First-principles data

Calculations on the gas-phase reaction SiH4 + H2S → SiH3(SH) + H2 with ωB97M-V//PBE0-D3(BJ) (remark: not checked against measurements) yield a heat of reaction at 298 K (ΔH, negative if exothermic) of -35.4 kJ/mol, a Gibbs energy change on reaction at 298 K and 1 bar of -33 kJ/mol, a Gibbs energy change on reaction at 500 K and 1 bar of -33 kJ/mol and a Gibbs energy change on reaction at 700 K and 1 bar of -33 kJ/mol.
Calculations on the gas-phase reaction Te(iPr)2 + HF → Te(iPr)F + C3H8 with ωB97M-V//PBE0-D3(BJ) (remark: not checked against measurements) yield a heat of reaction at 298 K (ΔH, negative if exothermic) of 4.1 kJ/mol, a Gibbs energy change on reaction at 298 K and 1 bar of -8 kJ/mol, a Gibbs energy change on reaction at 500 K and 1 bar of -16 kJ/mol and a Gibbs energy change on reaction at 700 K and 1 bar of -24 kJ/mol.
Calculations on the gas-phase reaction CH3C(NH)NH2 → CH3CN + NH3 with ωB97M(2)//PBE0-D3(BJ) (remark: not checked against measurements) yield a ΔH$_{rxn}$ at 298 K of 25.1 kJ/mol.
Calculations on the gas-phase reaction MoOF4 + cyclo[OSiH2OSiH2OSiH2] → MoO(OSiH2OSiH2OSiH2F)F3 (second reactant: a molecular model of a siloxane ring of three Si; surface modeled: silica) with PW6B95-D3(BJ)//ωB97X-D3(BJ) (remark: not checked against measurements; the new group bends back onto the metal, which a surface may not allow) yield a heat of reaction ΔH at 298 K of -90.1 kJ/mol.